Computed values

r2SCAN meta-GGA gives an H atom (neighbours Zn at 1.58 Å (which has 3 O), Ga at 1.79 Å (4 O); nearest O at 2.34 and 2.59 Å) at an O vacancy holding one H (charge 0; as H on metal; the missing O was bonded to 1 Ga and 3 Zn; nearest metals Zn at 1.8 Å, Ga at 1.9 Å, Zn at 1.9 Å, Zn at 2.0 Å and Zn at 3.7 Å) in amorphous Ga-Zn mixed oxide with a molar Ga-to-Zn ratio of 1:1 (remark: not checked against measurements; a learned potential made the glass; it may ionize in a larger cell; this form is never the stable one in HSE06) an isotropic ¹H hyperfine coupling of 97 MHz, a principal ¹H hyperfine value (smallest in size) of 92.0 MHz, a principal ¹H hyperfine value (middle in size) of 93.0 MHz and a principal ¹H hyperfine value (largest in size) of 106 MHz. HSE06 on r2SCAN geometries predicts that an H atom (neighbours Zn at 1.64 Å (which has 3 O), Zn at 1.73 Å (4 O); nearest O at 2.68 and 2.73 Å) at an O vacancy with one H 2.2 Å away (charge 0; as H on metal; the missing O was bonded to 4 Zn; the metals nearest to the vacant site are Zn at 1.5 Å, Zn at 2.3 Å, Zn at 2.9 Å, Zn at 3.1 Å and Zn at 3.2 Å) in non-crystalline In–Ga–Zn oxide with [In]:[Ga]:[Zn] = 1:1:4 (remark: not checked against measurements; a learned potential made the glass; it may ionize in a larger cell; this form is never the stable one in HSE06) has an isotropic ¹H hyperfine coupling of 16.9 MHz, a principal ¹H hyperfine value (smallest in size) of 15.1 MHz, a principal ¹H hyperfine value (middle in size) of 15.4 MHz and a principal ¹H hyperfine value (largest in size) of 20.1 MHz. HSE06 on r2SCAN geometries gives an H atom (neighbours Ga at 1.66 Å (which has 4 O), In at 2.10 Å (6 O); nearest O at 2.53 and 2.60 Å) at an O vacancy holding one H (charge 0; as H on metal; the missing O was bonded to 2 In and 2 Ga; nearest metals Ga at 1.7 Å, Ga at 2.3 Å, In at 2.4 Å, In at 2.6 Å and Ga at 3.6 Å) in amorphous In-Ga mixed oxide with a molar In-to-Ga ratio of 1:2 (remark: not checked against measurements; a learned potential made the glass; it may ionize in a larger cell; this form is never the stable one in HSE06) an isotropic ¹H hyperfine coupling of 8.0 MHz, a principal ¹H hyperfine value (smallest in size) of 7.2 MHz, a principal ¹H hyperfine value (middle in size) of 7.3 MHz and a principal ¹H hyperfine value (largest in size) of 9.4 MHz. r2SCAN meta-GGA predicts that an H atom (neighbours Zn at 1.63 Å (which has 2 O), Ga at 1.77 Å (4 O); nearest O at 2.38 and 2.54 Å) at an O vacancy with one H 2.1 Å away (charge 0; as H on metal; the missing O was bonded to 1 In, 1 Ga and 2 Zn; the metals nearest to the vacant site are Zn at 1.6 Å, Zn at 1.9 Å, In at 2.2 Å, Ga at 3.0 Å and Ga at 3.5 Å) in amorphous In-Ga-Zn oxide (In:Ga:Zn = 1:1:2) (remark: not checked against measurements; a learned potential made the glass; it may ionize in a larger cell; this form is never the stable one in HSE06) has an isotropic ¹H hyperfine coupling of 92.5 MHz, a principal ¹H hyperfine value (smallest in size) of 89.7 MHz, a principal ¹H hyperfine value (middle in size) of 90.1 MHz and a principal ¹H hyperfine value (largest in size) of 97.8 MHz. LAK on r2SCAN geometries predicts that an H atom (neighbours Ga at 1.62 Å (which has 3 O), Ga at 1.98 Å (4 O); nearest O at 2.58 and 2.62 Å) at an O vacancy holding one H (charge 0; as H on metal; the missing O was bonded to 1 In and 2 Ga; nearest metals Ga at 1.8 Å, Ga at 2.0 Å, In at 2.5 Å, In at 2.6 Å and Ga at 3.5 Å) in amorphous In-Ga-Zn oxide (In:Ga:Zn = 2:3:1) (remark: not checked against measurements; a learned potential made the glass; it may ionize in a larger cell; this form is never the stable one in HSE06) has an isotropic ¹H hyperfine coupling of 15.3 MHz, a principal ¹H hyperfine value (smallest in size) of 12.7 MHz, a principal ¹H hyperfine value (middle in size) of 13.0 MHz and a principal ¹H hyperfine value (largest in size) of 20.2 MHz. r2SCAN meta-GGA gives an H atom (neighbours Ga at 1.64 Å (which has 4 O), In at 2.16 Å (5 O); nearest O at 2.61 and 2.66 Å) at an O vacancy holding one H (charge 0; as H on metal; the missing O was bonded to 3 In and 1 Ga; nearest metals Ga at 1.8 Å, In at 2.3 Å, In at 2.5 Å, In at 2.8 Å and In at 3.5 Å) in amorphous In-Ga-Zn oxide (In:Ga:Zn = 10:1:1) (remark: not checked against measurements; a learned potential made the glass; it may ionize in a larger cell; this form is never the stable one in HSE06) an isotropic ¹H hyperfine coupling of 24.5 MHz, a principal ¹H hyperfine value (smallest in size) of 21.9 MHz, a principal ¹H hyperfine value (middle in size) of 22.7 MHz and a principal ¹H hyperfine value (largest in size) of 29.0 MHz. LAK on r2SCAN geometries predicts that an H atom (neighbours Zn at 1.67 Å (which has 3 O), Zn at 2.00 Å (4 O); nearest O at 2.68 and 2.69 Å) at an O vacancy holding one H (charge 0; as H on metal; the missing O was bonded to 1 In and 3 Zn; nearest metals Zn at 2.0 Å, Zn at 2.0 Å, In at 2.2 Å, Zn at 2.8 Å and In at 3.0 Å) in non-crystalline In–Ga–Zn oxide with [In]:[Ga]:[Zn] = 3:1:1 (remark: not checked against measurements; a learned potential made the glass; it may ionize in a larger cell; this form is never the stable one in HSE06) has an isotropic ¹H hyperfine coupling of 87.8 MHz, a principal ¹H hyperfine value (smallest in size) of 85.5 MHz, a principal ¹H hyperfine value (middle in size) of 86.3 MHz and a principal ¹H hyperfine value (largest in size) of 91.6 MHz. LAK on r2SCAN geometries gives an H atom (neighbours Ga at 1.62 Å (which has 2 O), In at 2.06 Å (5 O); nearest O at 2.36 and 2.48 Å) at an O vacancy with one H 2.8 Å away (charge 0; as H on metal; the missing O was bonded to 2 In and 1 Ga; the metals nearest to the vacant site are Ga at 1.8 Å, Ga at 2.3 Å, In at 2.4 Å, Zn at 2.5 Å and In at 2.9 Å) in amorphous In-Ga-Zn oxide (In:Ga:Zn = 4:2:3) (remark: not checked against measurements; a learned potential made the glass; it may ionize in a larger cell; this form is never the stable one in HSE06) an isotropic ¹H hyperfine coupling of 143 MHz, a principal ¹H hyperfine value (smallest in size) of 139 MHz, a principal ¹H hyperfine value (middle in size) of 141 MHz and a principal ¹H hyperfine value (largest in size) of 151 MHz. r2SCAN meta-GGA predicts that an H atom (neighbours Ga at 1.73 Å (which has 3 O), In at 1.91 Å (3 O); nearest O at 2.58 and 2.66 Å) at an O vacancy holding one H (charge 0; as H on metal; the missing O was bonded to 2 In and 1 Ga; nearest metals In at 1.7 Å, Ga at 2.0 Å, In at 2.2 Å, Zn at 3.8 Å and In at 3.9 Å) in non-crystalline In–Ga–Zn oxide with [In]:[Ga]:[Zn] = 2:1:1 (remark: not checked against measurements; a learned potential made the glass; it may ionize in a larger cell; this form is never the stable one in HSE06) has an isotropic ¹H hyperfine coupling of 227 MHz, a principal ¹H hyperfine value (smallest in size) of 222 MHz, a principal ¹H hyperfine value (middle in size) of 226 MHz and a principal ¹H hyperfine value (largest in size) of 235 MHz. LAK on r2SCAN geometries gives an H atom (neighbours Ga at 1.61 Å (which has 3 O); nearest O at 2.77 and 2.77 Å) at an O vacancy holding one H (charge 0; as H on metal; the missing O was bonded to 2 In and 1 Ga; nearest metals Ga at 1.9 Å, In at 2.3 Å, In at 2.4 Å, In at 2.9 Å and Ga at 3.2 Å) in amorphous InGaZnO$_{4}$ with a low mass density of 5.24 g cm⁻³ (remark: not checked against measurements; a learned potential made the glass; this form is never the stable one in HSE06) an isotropic ¹H hyperfine coupling of 42.6 MHz, a principal ¹H hyperfine value (smallest in size) of 38.6 MHz, a principal ¹H hyperfine value (middle in size) of 39.9 MHz and a principal ¹H hyperfine value (largest in size) of 49.4 MHz. r2SCAN meta-GGA gives an H atom (nearest O at 0.966 and 2.48 Å; its O has Ga at 1.94 Å (which has 6 O), In at 2.28 Å (6 O)) at an O vacancy with one H 3.0 Å away (charge 0; as a hydroxyl; the missing O was bonded to 1 In and 2 Ga; the metals nearest to the vacant site are Ga at 1.4 Å, In at 1.7 Å, Ga at 1.7 Å, Ga at 3.3 Å and Ga at 3.4 Å) in non-crystalline In–Ga–Zn oxide with [In]:[Ga]:[Zn] = 1:4:1 (remark: not checked against measurements; a learned potential made the glass; it may ionize in a larger cell) an isotropic ¹H hyperfine coupling of -0.2 MHz, a principal ¹H hyperfine value (smallest in size) of -0.7 MHz, a principal ¹H hyperfine value (middle in size) of -1.6 MHz and a principal ¹H hyperfine value (largest in size) of 1.8 MHz. LAK on r2SCAN geometries predicts that an H atom (neighbours Ga at 1.64 Å (which has 4 O), Zn at 1.68 Å (3 O); nearest O at 2.43 and 2.59 Å) at an O vacancy holding one H (charge 0; as H on metal; the missing O was bonded to 1 In, 1 Ga and 2 Zn; nearest metals Zn at 1.9 Å, Ga at 1.9 Å, Zn at 2.4 Å, In at 2.4 Å and Ga at 2.6 Å) in non-crystalline In–Ga–Zn oxide with [In]:[Ga]:[Zn] = 3:2:1 (remark: not checked against measurements; a learned potential made the glass; this form is never the stable one in HSE06) has an isotropic ¹H hyperfine coupling of 15.8 MHz, a principal ¹H hyperfine value (smallest in size) of 12.4 MHz, a principal ¹H hyperfine value (middle in size) of 13.6 MHz and a principal ¹H hyperfine value (largest in size) of 21.4 MHz. HSE06 on r2SCAN geometries gives an H that isn't a hydroxyl's at an O vacancy holding one H (charge 0; with one electron trapped on metals) in amorphous Ga-Zn oxide (Ga:Zn = 1:2) (remark: not checked against measurements; a learned potential made the glass; such forms are almost never the stable ones; some sites may ionize in a larger cell; some sites aren't minima in HSE06) an isotropic ¹H hyperfine coupling (mean over the 7 sites where it's bonded to 2 Zn) of 96 MHz.